9R lithium metal(0001) surface (22.3 Å thin film) was studied in BLYP, where its N(E) within ~0.2 eV of EF equals 0.513 states/eV per atom.

tetragonal Y₂Sc₃(110) surface (I4/mmm) (7.1 Å thin film) was studied in AM05, where its N(E) within ~0.2 eV of EF equals 2.398 states/eV per atom.

tetragonal SrCrNiP₂ (I4̄m2) was studied in HSE06, where its N(E) within ~0.2 eV of EF equals 0.380 states/eV per atom.

hexagonal Zr₃Ir₂PdAl₃(101̄0) surface (P6̄2m) (18.5 Å thin film) was studied in BEEF-vdW, where its N(E) within ~0.2 eV of EF equals 0.625 states/eV per atom.

rhombohedral V₃Mo₃Si₂ (R32) was studied in r2SCAN, where its N(E) within ~0.2 eV of EF equals 0.392 states/eV per atom.

tetragonal LaAu₂GaSn(100) surface (P4/nmm) (4.5 Å thin film) was studied in HISS+SOC, where its N(E) within ~0.2 eV of EF equals 0.454 states/eV per atom.

Within r2SCAN+SOC, orthorhombic YIrZn(100) surface (Cmcm) (4.1 Å thin film) is found to have a N(E) within ~0.2 eV of EF of 0.421 states/eV per atom.

Within PBEsol, orthorhombic TaNb₂Mo₃(110) surface (Amm2) (7.8 Å thin film) is found to have a N(E) within ~0.2 eV of EF of 0.883 states/eV per atom.

Within LDA, cubic Mn₂FeGa(110) surface (F4̄3m) (4.0 Å thin film) is found to have a N(E) within ~0.2 eV of EF of 1.172 states/eV per atom, a spin polarization near the Fermi level of -35.43 % and a highest spin moment of any atom of 3.523 Bohr magnetons.

Within PBEsol, monoclinic V₇W₂Mo₂(001) surface (C2/m) (5.7 Å thin film) is found to have a N(E) within ~0.2 eV of EF of 1.056 states/eV per atom.

Within PBEsol, monoclinic Ti₃GaC (C2/m) is found to have a N(E) within ~0.2 eV of EF of 0.812 states/eV per atom, a Voigt–Reuss–Hill shear modulus of 95.24 GPa, a Young's modulus (Voigt–Reuss–Hill average) of 235.2 GPa, a νH of 0.234, a longitudinal acoustic velocity (polycrystalline average) of 7.140 km s⁻¹ and a transverse wave speed cT in a polycrystalline solid of 4.205 km s⁻¹.

The (101) surface of Nb5WMo4 (P4/mmm) (12.5 Å film) was studied in HSE06 (remark: doubtful), where its N(E) within ~0.2 eV of EF equals 0.685 states/eV per atom.

Within HSE12, trigonal MoMnGaC (P3̄m1) is found to have a N(E) within ~0.2 eV of EF of 0.248 states/eV per atom, a spin polarization near the Fermi level of 22.66 % and a highest spin moment of any atom of 3.221 Bohr magnetons.

Within HSE06, BaMgPdAl (R3m) is found to have a N(E) within ~0.2 eV of EF of 0.594 states/eV per atom and a Fermi-surface average of vF of 5.266 10⁵ m/s.

tetragonal LaPd₄Sn₂(101) surface (I4/mcm) (11.7 Å thin film) was studied in HSE06, where its N(E) within ~0.2 eV of EF equals 0.415 states/eV per atom.

Within PBEsol, L10 FeNi(110) surface (P4/mmm) (5.2 Å thin film) is found to have a N(E) within ~0.2 eV of EF of 1.010 states/eV per atom, a spin polarization near the Fermi level of -61.77 % and a highest spin moment of any atom of 2.919 Bohr magnetons.

Within r2SCAN, orthorhombic ordered Mg₀.₆Zn₀.₄(100) surface (Immm) (4.4 Å thin film) (remark: doubtful) is found to have a N(E) within ~0.2 eV of EF of 0.378 states/eV per atom.

Within HSE06, monoclinic MoIr₅(010) surface (C2/m) (5.8 Å thin film) is found to have a N(E) within ~0.2 eV of EF of 0.838 states/eV per atom.

orthorhombic Cu₂In (Cmcm) was studied in r2SCAN+D4, where its N(E) within ~0.2 eV of EF equals 0.270 states/eV per atom.

Within r2SCAN, the (110) surface of ScAuZnIn (F-43m) (4.7 Å film) (remark: doubtful) is found to have a N(E) within ~0.2 eV of EF of 0.621 states/eV per atom.

Within rev-vdW-DF2, tetragonal Ti₄Fe(101) surface (I4/m) (11.0 Å thin film) is found to have a N(E) within ~0.2 eV of EF of 1.193 states/eV per atom.

Within AM05, the (110) surface of Ta5Fe (P4/mmm) (9.0 Å film) is found to have a N(E) within ~0.2 eV of EF of 1.094 states/eV per atom, a spin polarization near the Fermi level of 0.87 % and a highest spin moment of any atom of 1.032 Bohr magnetons.

tetragonal V₈Cr(100) surface (I4/mmm) (4.4 Å thin film) was studied in HSE03, where its N(E) within ~0.2 eV of EF equals 0.714 states/eV per atom.

Within HSE12, the (110) surface of WMo9 (P4/mmm) (6.6 Å film) (remark: doubtful) is found to have a N(E) within ~0.2 eV of EF of 0.540 states/eV per atom.

Within HSE06, monoclinic V₂MnPd₈(001) surface (C2/m) (11.7 Å thin film) (remark: doubtful: the cells may be in different spin or electronic states, so their differences needn't come from the stated change) is found to have a N(E) within ~0.2 eV of EF of 0.389 states/eV per atom and a spin polarization near the Fermi level of 20.31 %.

orthorhombic ordered Ba₀.₅Sr₀.₅Al (Cmcm) was studied in r2SCAN+rVV10, where its N(E) within ~0.2 eV of EF equals 0.503 states/eV per atom.

Within MS1, monoclinic Fe₅Pt₅Pd₂(100) surface (C2/m) (6.0 Å thin film) is found to have a N(E) within ~0.2 eV of EF of 0.724 states/eV per atom, a spin polarization near the Fermi level of -21.51 % and a highest spin moment of any atom of 3.247 Bohr magnetons.

tetragonal CoNiCuAl₃(110) surface (P4mm) (8.1 Å thin film) was studied in HSE06, where its N(E) within ~0.2 eV of EF equals 0.302 states/eV per atom, its spin polarization near the Fermi level equals -8.47 % and its highest spin moment of any atom equals 1.557 Bohr magnetons.

C40 TiSi2 (P6222) was studied in HSE03, where its N(E) within ~0.2 eV of EF equals 0.346 states/eV per atom.

Within PBEsol, orthorhombic Sc₃BiTe₂ (Immm) is found to have a N(E) within ~0.2 eV of EF of 0.613 states/eV per atom, a Voigt–Reuss–Hill shear modulus of 34.33 GPa, a Young's modulus (Voigt–Reuss–Hill average) of 88.20 GPa, a νH of 0.285, a longitudinal acoustic velocity (polycrystalline average) of 4.148 km s⁻¹ and a transverse wave speed cT in a polycrystalline solid of 2.275 km s⁻¹.

tetragonal La₃Ta₂N₆(101) surface (I4/mmm) (11.9 Å thin film) was studied in r2SCAN, where its N(E) within ~0.2 eV of EF equals 0.153 states/eV per atom.

Within r2SCAN, tetragonal CaPdAuAg(100) surface (I4̄m2) (8.3 Å thin film) is found to have a N(E) within ~0.2 eV of EF of 0.413 states/eV per atom.